Relaxed structures from a DFT study of an O vacancy near the interface of amorphous HfO2 on monolayer MoS2

They can include metastable forms and reference structures, such as a clean host or a free molecule. Learned potentials proposed many of the starting structures, and made any amorphous part.

A periodic cell (H8Hf46Mo16O95S32, charge +2), relaxed in r2SCAN+rVV10:
197
Lattice="12.6898 0 0 0 10.9897 0 0 0 19.6023" pbc="T T T"
S 7.524 1.328 1.545
S 5.937 4.068 1.542
S 12.298 4.062 1.548
S 1.195 6.812 1.526
S 7.529 6.834 1.543
S 10.706 6.811 1.534
S 2.782 9.581 1.537
S 12.293 9.574 1.517
S 1.185 1.321 1.556
S 4.348 1.325 1.554
S 10.707 1.334 1.582
S 2.763 4.06 1.563
S 9.132 4.064 1.566
S 4.341 6.831 1.559
S 5.936 9.578 1.574
S 9.092 9.598 1.599
Mo 2.766 0.41 3.115
Mo 5.938 0.416 3.118
Mo 9.102 0.43 3.126
Mo 12.295 0.397 3.111
Mo 1.185 3.15 3.124
Mo 4.358 3.155 3.111
Mo 7.525 3.162 3.099
Mo 10.716 3.171 3.128
Mo 2.772 5.9 3.103
Mo 5.944 5.906 3.094
Mo 9.113 5.912 3.097
Mo 12.299 5.905 3.09
Mo 1.193 8.646 3.076
Mo 7.509 8.648 3.117
Mo 10.717 8.645 3.081
Mo 4.353 8.658 3.113
S 1.196 6.822 4.649
S 10.702 6.819 4.638
S 9.121 9.542 4.629
S 12.306 9.537 4.627
S 1.173 1.308 4.671
S 4.352 1.326 4.675
S 7.511 1.344 4.679
S 10.696 1.326 4.677
S 2.785 4.076 4.674
S 5.947 4.083 4.654
S 9.109 4.089 4.665
S 12.301 4.1 4.67
S 4.362 6.817 4.656
S 7.526 6.818 4.656
S 2.76 9.557 4.662
S 5.935 9.57 4.686
H 8.999 10.086 6.709
H 11.311 7.45 6.932
H 8.981 3.386 7.123
O 2.499 2.056 7.209
O 12.044 2.582 7.328
O 11.914 10.687 7.26
H 6.3 5.425 7.407
O 12.176 7.54 7.354
O 9.16 10.753 7.389
Hf 10.711 1.193 7.525
O 6.715 6.294 7.549
O 1.611 4.775 7.596
O 3.654 6.622 7.662
O 5.347 3.878 7.798
O 4.336 9.812 7.817
O 8.931 2.824 7.918
O 1.927 9.808 7.96
Hf 3.13 0.546 8.3
O 5.207 1.098 8.26
Hf 1.029 2.867 8.301
Hf 3.61 4.721 8.271
O 11.057 5.029 8.315
Hf 12.679 9.313 8.383
Hf 0.143 5.853 8.546
O 7.6 8.95 8.534
Hf 6.615 2.595 8.646
Hf 3.27 8.247 8.619
Hf 6.015 10.203 8.84
O 1.317 7.543 9.073
O 7.526 0.662 9.277
O 1.039 1.136 9.282
Hf 7.236 6.997 9.257
O 10.472 0.713 9.437
O 9.163 6.463 9.418
O 10.751 8.837 9.434
Hf 9.142 10.035 9.43
O 3.001 3.182 9.579
Hf 9.643 4.429 9.554
O 7.502 4.452 9.557
O 5.323 8.083 9.57
O 0.611 4.274 9.868
O 3.752 5.521 10.178
O 3.165 0.186 10.309
O 0.456 9.727 10.345
O 5.992 2.55 10.523
O 11.142 3.203 10.52
O 12.251 6.556 10.47
O 3.079 8.309 10.758
O 5.795 10.568 10.779
O 8.512 8.513 10.927
O 8.567 2.669 11.007
Hf 10.271 7.346 10.963
O 6.532 6.223 11.122
Hf 1.169 0.531 11.153
Hf 0.915 7.984 11.173
Hf 10.323 1.597 11.279
Hf 4.658 6.983 11.257
O 8.918 10.922 11.347
Hf 7.137 1.046 11.405
Hf 3.029 3.955 11.438
O 10.278 5.331 11.357
Hf 6.915 4.163 11.549
Hf 12.237 4.67 11.58
Hf 4.04 10.184 11.824
O 1.564 5.349 11.989
O 1.862 2.265 12.094
O 11.698 8.304 12.149
O 12.05 0.786 12.181
O 4.958 4.188 12.309
O 5.2 8.592 12.526
O 2.062 10.219 12.474
Hf 8.316 9.296 12.803
O 4.499 0.614 13.063
O 6.889 2.413 13.056
O 8.259 4.682 13.092
O 3.816 6.456 13.092
O 9.392 7.376 13.114
O 1.564 7.853 13.067
O 7.134 10.855 13.176
O 9.796 1.727 13.27
O 12.344 3.483 13.305
O 12.193 6.06 13.525
O 2.836 3.994 13.708
O 9.974 9.819 13.651
Hf 1.817 6.039 13.945
Hf 11.185 0.414 14.095
Hf 1.402 2.548 14.104
Hf 11.219 7.981 14.095
O 6.138 5.951 14.211
Hf 8.53 2.998 14.29
Hf 5.006 7.672 14.32
Hf 5.892 0.905 14.401
Hf 4.694 4.478 14.41
O 7.229 8.319 14.415
Hf 1.623 9.481 14.353
Hf 8.158 6.3 14.454
O 12.33 9.72 14.462
O 1.794 0.537 14.682
O 3.496 8.932 14.908
Hf 11.628 4.635 14.962
O 4.81 2.521 15.14
O 12.482 1.745 15.348
O 0.965 4.557 15.268
O 10.337 6.239 15.333
O 10.233 3.245 15.408
O 3.493 5.934 15.42
O 0.867 7.43 15.384
O 7.506 1.803 15.581
O 8.003 4.593 15.591
O 5.643 10.301 15.621
O 10.162 0.637 15.773
O 2.268 2.577 16.112
O 10.383 8.709 16.056
O 5.29 7.757 16.364
Hf 6.997 8.911 16.506
O 5.364 4.57 16.55
O 7.996 7.052 16.558
O 1.686 9.666 16.63
Hf 1.264 0.719 16.714
Hf 3.928 9.553 16.847
Hf 11.225 2.184 17.001
O 11.867 4.253 17.027
Hf 4.244 2.418 17.091
Hf 1.271 3.987 17.245
O 8.075 10.453 17.223
O 3.317 0.534 17.313
Hf 10.225 7.039 17.278
Hf 1.125 7.734 17.296
Hf 10.203 10.335 17.305
O 12.075 0.06 17.422
Hf 7.251 5.091 17.374
Hf 3.937 5.966 17.416
Hf 7.713 1.556 17.541
O 1.809 5.893 17.7
O 3.186 7.927 17.828
O 5.779 1.5 17.931
O 0.469 2.263 17.958
O 3.32 3.975 18.007
O 12.029 7.309 17.963
O 9.745 1.373 18.142
O 5.653 9.462 18.116
O 7.741 3.424 18.177
O 9.118 5.667 18.363
O 5.743 6.092 18.537
O 9.618 8.628 18.465
H 5.846 10.32 18.524
H 9.431 4.981 18.97
H 5.888 6.798 19.178
H 9.273 8.619 19.368

A periodic cell (H8Hf46Mo16O95S32), relaxed in r2SCAN+rVV10:
197
Lattice="12.6898 0 0 0 10.9897 0 0 0 19.6023" pbc="T T T"
S 1.353 1.394 1.541
S 4.5 1.401 1.542
S 7.672 1.396 1.505
S 10.877 1.403 1.537
S 6.086 4.137 1.522
S 9.289 4.123 1.517
S 12.468 4.127 1.526
S 1.359 6.885 1.517
S 7.675 6.889 1.496
S 10.874 6.872 1.481
S 12.477 9.647 1.489
S 2.946 9.653 1.529
S 6.09 9.651 1.542
S 9.282 9.662 1.509
S 2.926 4.136 1.563
S 4.492 6.907 1.556
Mo 9.272 5.974 3.042
Mo 10.885 8.712 3.026
Mo 2.926 0.481 3.107
Mo 6.098 0.485 3.09
Mo 9.266 0.49 3.065
Mo 12.454 0.465 3.083
Mo 1.344 3.219 3.113
Mo 4.518 3.227 3.104
Mo 7.686 3.229 3.062
Mo 10.871 3.235 3.091
Mo 2.929 5.973 3.103
Mo 6.102 5.977 3.072
Mo 12.456 5.971 3.064
Mo 1.355 8.717 3.065
Mo 4.518 8.731 3.101
Mo 7.684 8.718 3.056
S 7.685 1.407 4.632
S 10.84 1.387 4.636
S 6.12 4.153 4.634
S 9.269 4.159 4.623
S 12.446 4.163 4.646
S 1.341 6.893 4.64
S 4.531 6.89 4.648
S 7.699 6.894 4.61
S 10.848 6.889 4.585
S 6.121 9.637 4.65
S 9.292 9.61 4.568
S 12.455 9.605 4.599
S 1.321 1.374 4.652
S 4.518 1.394 4.662
S 2.941 4.145 4.672
S 2.923 9.628 4.652
H 9.018 10.103 6.688
H 11.257 7.446 6.952
H 8.986 3.411 7.149
O 2.487 2.055 7.223
O 12.039 2.588 7.341
O 11.882 10.68 7.257
H 6.28 5.43 7.413
O 12.13 7.527 7.359
O 9.132 10.781 7.365
Hf 10.7 1.205 7.536
O 6.695 6.301 7.542
O 1.579 4.775 7.606
O 3.633 6.624 7.631
O 5.318 3.877 7.79
O 4.303 9.804 7.821
O 8.92 2.818 7.919
O 1.897 9.795 7.954
Hf 3.094 0.532 8.313
O 5.171 1.093 8.259
Hf 1.023 2.864 8.332
Hf 3.582 4.728 8.266
O 10.996 5.013 8.339
Hf 12.649 9.304 8.386
O 7.563 8.964 8.513
Hf 0.089 5.833 8.561
Hf 3.245 8.23 8.625
Hf 6.583 2.593 8.653
Hf 5.973 10.207 8.855
O 1.284 7.526 9.049
O 7.497 0.666 9.267
O 1.027 1.121 9.285
Hf 7.182 7.023 9.26
O 10.455 0.727 9.438
O 9.102 6.454 9.441
O 10.706 8.851 9.414
Hf 9.099 10.059 9.422
O 2.965 3.197 9.578
O 7.462 4.427 9.556
Hf 9.597 4.42 9.608
O 5.285 8.085 9.572
O 0.567 4.266 9.888
O 3.699 5.548 10.157
O 3.15 0.188 10.318
O 0.42 9.723 10.339
O 12.196 6.556 10.45
O 5.944 2.54 10.519
O 11.109 3.211 10.566
O 3.044 8.297 10.754
O 5.763 10.585 10.783
O 8.468 8.568 10.9
O 8.547 2.664 11.008
Hf 10.218 7.364 10.951
O 6.484 6.229 11.102
Hf 1.153 0.53 11.177
Hf 0.872 7.965 11.161
Hf 10.305 1.587 11.309
Hf 4.603 6.974 11.299
O 8.894 10.947 11.34
Hf 7.1 1.057 11.425
Hf 2.951 3.985 11.443
O 10.253 5.351 11.384
Hf 6.84 4.164 11.552
Hf 12.197 4.68 11.633
Hf 4.011 10.193 11.857
O 1.515 5.402 11.967
O 1.794 2.299 12.089
O 11.66 8.267 12.146
O 12.045 0.79 12.18
O 4.885 4.251 12.287
O 5.202 8.614 12.483
O 2.034 10.22 12.473
Hf 8.358 9.337 12.812
O 6.858 2.427 13.036
O 8.188 4.691 13.03
O 9.309 7.418 13.02
O 1.497 7.87 13.026
O 4.511 0.621 13.066
O 3.754 6.551 13.146
O 7.139 10.871 13.183
O 9.817 1.71 13.302
O 12.296 3.552 13.358
O 12.195 6.112 13.631
O 10.092 9.852 13.554
O 2.789 4.018 13.686
Hf 1.786 6.061 13.981
Hf 11.221 0.439 14.134
Hf 1.319 2.607 14.13
Hf 11.12 7.91 14.079
O 6.018 5.985 14.198
Hf 8.522 3.029 14.287
Hf 5.025 7.778 14.327
Hf 5.895 0.881 14.444
Hf 4.645 4.485 14.449
Hf 8.058 6.306 14.388
O 7.206 8.34 14.4
Hf 1.549 9.438 14.364
O 1.601 0.514 14.629
O 3.505 9.086 14.827
O 4.795 2.508 15.129
O 9.992 6.137 15.136
Hf 11.559 4.755 15.172
O 0.932 4.552 15.314
O 12.441 1.808 15.383
O 1.311 7.538 15.352
O 7.521 1.789 15.535
O 10.167 3.26 15.482
O 7.789 4.536 15.499
O 3.412 5.825 15.476
O 5.673 10.276 15.633
O 10.214 0.532 15.802
O 9.996 8.692 15.846
O 2.259 2.572 16.092
O 11.978 6.545 16.387
O 5.22 7.795 16.364
O 7.856 6.94 16.469
O 5.277 4.515 16.59
Hf 7.054 8.891 16.593
O 1.596 9.672 16.616
Hf 1.25 0.717 16.708
Hf 3.865 9.511 16.83
Hf 11.211 2.096 17.067
Hf 4.221 2.452 17.082
Hf 10.164 7.096 17.102
O 8.08 10.523 17.089
O 11.826 4.094 17.167
Hf 0.799 7.729 17.238
O 3.317 0.52 17.271
Hf 1.223 3.978 17.284
Hf 7.191 5.073 17.322
Hf 10.265 10.172 17.326
O 12.066 0.128 17.438
Hf 3.791 5.997 17.441
Hf 7.734 1.543 17.504
O 1.611 5.921 17.832
O 3.032 7.92 17.785
O 5.782 1.541 17.9
O 11.598 8.446 17.941
O 0.542 2.215 18.017
O 3.241 3.994 18.032
O 7.807 3.429 18.123
O 5.619 9.473 18.123
O 9.722 1.258 18.189
O 9.153 5.654 18.225
O 8.943 8.521 18.22
O 5.664 6.088 18.504
H 5.789 10.356 18.488
H 9.524 4.879 18.663
H 5.827 6.842 19.083
H 8.841 8.382 19.168

A periodic cell (H8Hf46Mo16O95S32, charge +1, net moment 1 μB), relaxed in r2SCAN+rVV10:
197
Lattice="12.6898 0 0 0 10.9897 0 0 0 19.6023" pbc="T T T"
S 1.365 1.402 1.541
S 4.511 1.409 1.543
S 7.682 1.404 1.504
S 10.889 1.412 1.536
S 6.097 4.145 1.525
S 9.299 4.131 1.517
S 12.479 4.135 1.524
S 1.37 6.892 1.517
S 7.685 6.897 1.497
S 10.884 6.879 1.48
S 2.957 9.661 1.529
S 6.101 9.658 1.542
S 9.292 9.669 1.508
S 12.488 9.655 1.488
S 2.938 4.144 1.564
S 4.503 6.915 1.559
Mo 9.283 5.983 3.043
Mo 10.895 8.721 3.025
Mo 2.937 0.488 3.108
Mo 6.109 0.493 3.091
Mo 9.277 0.498 3.062
Mo 12.465 0.473 3.082
Mo 1.355 3.227 3.113
Mo 4.529 3.234 3.107
Mo 7.698 3.236 3.064
Mo 10.883 3.243 3.09
Mo 2.94 5.981 3.105
Mo 6.114 5.985 3.076
Mo 12.467 5.979 3.063
Mo 1.366 8.725 3.065
Mo 4.529 8.739 3.103
Mo 7.695 8.726 3.057
S 7.697 1.414 4.633
S 10.85 1.395 4.634
S 6.131 4.16 4.637
S 9.28 4.167 4.624
S 12.457 4.171 4.647
S 1.351 6.901 4.641
S 7.711 6.903 4.613
S 10.86 6.898 4.585
S 9.303 9.619 4.567
S 12.466 9.613 4.599
S 1.331 1.382 4.653
S 4.529 1.401 4.665
S 2.951 4.152 4.675
S 4.541 6.899 4.651
S 2.933 9.636 4.654
S 6.133 9.645 4.652
H 9.01 10.089 6.693
H 11.267 7.454 6.95
H 8.965 3.416 7.141
O 2.482 2.06 7.223
O 11.881 10.686 7.249
O 12.028 2.594 7.339
H 6.27 5.432 7.384
O 12.138 7.536 7.358
O 9.126 10.77 7.367
Hf 10.693 1.205 7.512
O 6.694 6.298 7.519
O 1.575 4.774 7.603
O 3.635 6.618 7.629
O 5.315 3.877 7.787
O 4.309 9.807 7.82
O 8.902 2.83 7.916
O 1.904 9.803 7.952
Hf 3.102 0.539 8.308
O 5.18 1.094 8.253
Hf 1.013 2.865 8.329
Hf 3.576 4.723 8.264
O 10.999 5.033 8.336
Hf 12.658 9.315 8.378
O 7.569 8.95 8.538
Hf 6.583 2.597 8.643
Hf 0.097 5.843 8.558
Hf 3.252 8.23 8.615
Hf 5.981 10.202 8.851
O 1.291 7.533 9.049
Hf 7.167 6.994 9.248
O 7.501 0.663 9.271
O 1.01 1.124 9.285
O 10.45 0.733 9.421
O 9.101 6.477 9.441
O 10.715 8.856 9.417
Hf 9.101 10.058 9.424
O 2.965 3.189 9.578
Hf 9.593 4.441 9.594
O 7.452 4.461 9.55
O 5.283 8.074 9.566
O 0.577 4.274 9.892
O 3.687 5.546 10.159
O 3.14 0.2 10.313
O 0.419 9.725 10.338
O 5.949 2.547 10.512
O 11.111 3.229 10.539
O 12.207 6.563 10.454
O 3.047 8.305 10.748
O 5.759 10.591 10.777
Hf 10.235 7.376 10.937
O 8.5 8.585 10.935
O 8.546 2.679 10.986
O 6.475 6.233 11.112
Hf 1.145 0.532 11.17
Hf 0.888 7.973 11.156
Hf 10.304 1.607 11.261
Hf 4.594 6.97 11.299
O 8.906 10.963 11.347
Hf 7.101 1.061 11.414
Hf 2.946 3.978 11.438
O 10.253 5.362 11.378
Hf 6.834 4.171 11.546
Hf 12.195 4.681 11.627
Hf 4.007 10.195 11.838
O 1.508 5.394 11.984
O 1.789 2.293 12.093
O 12.024 0.799 12.167
O 11.684 8.265 12.17
O 4.88 4.247 12.29
O 5.187 8.616 12.479
O 2.029 10.21 12.466
Hf 8.403 9.371 12.827
O 6.859 2.428 13.031
O 8.175 4.706 13.033
O 9.336 7.425 13.04
O 1.52 7.856 13.024
O 4.496 0.608 13.073
O 3.763 6.538 13.162
O 7.146 10.873 13.18
O 9.79 1.756 13.277
O 12.281 3.534 13.354
O 12.183 6.088 13.645
O 10.155 9.871 13.574
O 2.778 4.013 13.69
Hf 1.774 6.051 13.985
Hf 11.15 0.568 14.112
Hf 1.309 2.605 14.124
Hf 11.096 7.848 14.073
O 6.018 5.992 14.212
Hf 8.484 3.053 14.299
Hf 5.043 7.786 14.317
Hf 5.886 0.874 14.437
Hf 4.628 4.496 14.448
Hf 8.053 6.313 14.395
O 7.222 8.344 14.395
Hf 1.593 9.419 14.362
O 1.542 0.487 14.623
O 3.49 9.065 14.824
O 4.792 2.51 15.122
O 9.998 6.135 15.142
Hf 11.548 4.723 15.195
O 0.92 4.531 15.319
O 1.175 7.554 15.332
O 12.424 1.819 15.385
O 7.505 1.789 15.537
O 10.148 3.238 15.485
O 7.786 4.552 15.509
O 3.374 5.823 15.488
O 5.653 10.254 15.612
O 10.197 0.527 15.809
O 10.105 8.683 15.84
O 2.252 2.546 16.085
O 5.204 7.791 16.361
O 11.972 6.459 16.474
O 7.865 6.953 16.474
O 5.269 4.522 16.584
Hf 7.027 8.888 16.601
O 1.582 9.652 16.602
Hf 1.249 0.701 16.707
Hf 3.853 9.492 16.842
Hf 11.206 2.07 17.086
Hf 4.219 2.432 17.072
Hf 10.176 7.082 17.124
O 8.077 10.507 17.053
O 11.82 4.045 17.182
O 3.311 0.499 17.264
Hf 1.218 3.949 17.29
Hf 7.185 5.076 17.335
Hf 0.789 7.694 17.264
Hf 10.257 10.162 17.336
O 12.062 0.097 17.408
Hf 3.781 5.97 17.448
Hf 7.728 1.53 17.503
O 1.617 5.888 17.843
O 3.011 7.901 17.779
O 5.779 1.512 17.891
O 0.543 2.179 18.023
O 3.239 3.963 18.028
O 11.618 8.423 17.965
O 7.797 3.418 18.109
O 5.599 9.489 18.124
O 9.715 1.22 18.203
O 9.144 5.646 18.233
O 8.962 8.527 18.222
O 5.657 6.08 18.505
H 5.756 10.384 18.47
H 9.507 4.877 18.688
H 5.81 6.794 19.136
H 8.873 8.402 19.174

A periodic cell (H8Hf46Mo16O95S32, charge +2), relaxed in HSE06+D3(BJ):
197
Lattice="12.6898 0 0 0 10.9897 0 0 0 19.6023" pbc="T T T"
S 1.15 6.775 1.548
S 12.248 9.537 1.547
S 1.141 1.282 1.574
S 4.31 1.285 1.571
S 7.487 1.289 1.574
S 10.663 1.296 1.608
S 2.722 4.021 1.575
S 5.898 4.031 1.565
S 9.091 4.035 1.59
S 12.253 4.028 1.57
S 4.304 6.792 1.577
S 7.488 6.796 1.576
S 10.664 6.777 1.568
S 2.738 9.54 1.558
S 5.896 9.535 1.594
S 9.047 9.552 1.631
Mo 2.725 0.372 3.111
Mo 5.896 0.376 3.117
Mo 9.062 0.391 3.134
Mo 12.255 0.361 3.115
Mo 1.143 3.112 3.118
Mo 4.316 3.116 3.106
Mo 7.484 3.124 3.103
Mo 10.675 3.135 3.13
Mo 2.73 5.861 3.097
Mo 5.901 5.867 3.099
Mo 9.073 5.876 3.109
Mo 12.258 5.868 3.095
Mo 1.15 8.609 3.08
Mo 4.31 8.619 3.112
Mo 7.465 8.609 3.127
Mo 10.675 8.609 3.095
S 1.139 1.275 4.648
S 4.309 1.289 4.649
S 2.741 4.037 4.644
S 5.899 4.041 4.635
S 9.068 4.049 4.65
S 12.264 4.061 4.648
S 1.158 6.783 4.628
S 4.315 6.777 4.634
S 7.48 6.777 4.646
S 10.666 6.782 4.631
S 2.718 9.522 4.639
S 9.075 9.507 4.623
S 12.269 9.505 4.614
S 7.467 1.306 4.659
S 10.661 1.293 4.658
S 5.885 9.533 4.666
H 9.017 10.098 6.7
H 11.342 7.455 6.902
H 8.978 3.391 7.107
O 2.498 2.056 7.208
O 12.048 2.586 7.333
O 12.193 7.553 7.34
O 11.919 10.695 7.254
H 6.312 5.437 7.432
O 9.171 10.756 7.383
Hf 10.72 1.198 7.518
O 1.624 4.787 7.604
O 6.741 6.297 7.558
O 3.653 6.635 7.68
O 5.356 3.901 7.816
O 4.338 9.831 7.828
O 8.937 2.839 7.902
O 1.931 9.821 7.955
Hf 3.127 0.557 8.302
O 5.212 1.112 8.263
Hf 1.038 2.881 8.295
Hf 3.618 4.739 8.29
O 11.06 5.064 8.309
Hf 12.684 9.324 8.376
Hf 0.151 5.869 8.544
O 7.6 8.975 8.543
Hf 3.27 8.267 8.616
Hf 6.619 2.612 8.652
Hf 6.015 10.229 8.844
O 1.313 7.568 9.071
O 7.529 0.674 9.279
O 1.065 1.157 9.288
Hf 7.242 7.027 9.256
O 10.472 0.727 9.431
O 9.159 6.473 9.426
O 10.757 8.846 9.426
Hf 9.15 10.05 9.426
Hf 9.66 4.449 9.547
O 2.993 3.211 9.587
O 7.527 4.433 9.567
O 5.329 8.095 9.569
O 0.586 4.286 9.85
O 3.767 5.521 10.198
O 3.173 0.19 10.314
O 0.459 9.749 10.338
O 6.006 2.559 10.53
O 11.131 3.219 10.531
O 12.272 6.571 10.472
O 3.087 8.316 10.746
O 5.801 10.577 10.781
Hf 10.287 7.36 10.949
O 8.534 8.528 10.929
O 8.57 2.663 11.033
O 6.532 6.226 11.101
Hf 1.187 0.542 11.154
Hf 0.922 8.012 11.17
Hf 10.328 1.605 11.28
O 10.297 5.353 11.347
Hf 4.666 7 11.251
O 8.926 10.931 11.344
Hf 7.146 1.055 11.409
Hf 3.055 3.958 11.456
Hf 6.93 4.167 11.552
Hf 12.25 4.684 11.575
Hf 4.052 10.2 11.831
O 1.576 5.33 11.992
O 1.881 2.27 12.103
O 11.705 8.309 12.144
O 12.062 0.802 12.177
O 4.982 4.188 12.323
O 5.191 8.596 12.527
O 2.072 10.222 12.471
Hf 8.334 9.309 12.802
O 4.524 0.627 13.06
O 6.907 2.418 13.064
O 8.267 4.692 13.098
O 3.833 6.454 13.088
O 9.395 7.393 13.118
O 1.584 7.856 13.053
O 7.148 10.863 13.172
O 9.82 1.735 13.272
O 12.364 3.508 13.305
O 12.213 6.083 13.538
O 9.991 9.83 13.646
O 2.858 3.999 13.712
Hf 1.837 6.046 13.938
Hf 11.209 0.42 14.088
Hf 1.415 2.561 14.103
Hf 11.21 7.996 14.086
O 6.152 5.967 14.21
Hf 8.554 3.009 14.289
Hf 5.01 7.676 14.32
Hf 5.913 0.925 14.396
Hf 4.713 4.492 14.411
O 7.237 8.331 14.412
Hf 1.636 9.476 14.352
Hf 8.165 6.311 14.457
O 12.341 9.716 14.454
O 1.789 0.536 14.681
O 3.521 8.962 14.901
Hf 11.65 4.654 14.96
O 4.831 2.534 15.149
O 12.498 1.763 15.339
O 0.987 4.569 15.264
O 10.357 6.262 15.337
O 10.254 3.268 15.398
O 3.521 5.951 15.413
O 0.944 7.447 15.379
O 7.527 1.817 15.579
O 8.019 4.611 15.592
O 5.664 10.328 15.627
O 10.188 0.656 15.762
O 2.281 2.579 16.105
O 10.386 8.727 16.057
O 5.302 7.785 16.36
O 5.383 4.596 16.546
Hf 7.003 8.936 16.498
O 8.007 7.073 16.561
O 1.705 9.673 16.634
Hf 1.28 0.727 16.707
Hf 3.943 9.561 16.845
Hf 11.249 2.194 16.988
O 11.894 4.249 17.015
Hf 4.256 2.415 17.092
Hf 1.289 3.993 17.238
O 8.095 10.462 17.227
O 3.329 0.543 17.311
Hf 10.232 7.073 17.279
Hf 1.156 7.735 17.291
Hf 10.218 10.361 17.298
O 12.089 0.085 17.414
Hf 7.269 5.104 17.376
Hf 3.955 5.969 17.414
Hf 7.729 1.57 17.538
O 1.836 5.895 17.701
O 3.204 7.932 17.824
O 5.797 1.515 17.932
O 0.492 2.271 17.948
O 12.051 7.302 17.925
O 3.336 3.978 17.992
O 9.759 1.385 18.125
O 5.664 9.492 18.11
O 7.758 3.435 18.168
O 9.128 5.692 18.368
O 5.752 6.083 18.544
O 9.692 8.67 18.49
H 5.85 10.358 18.496
H 9.438 5.016 18.978
H 5.896 6.736 19.233
H 9.339 8.69 19.386
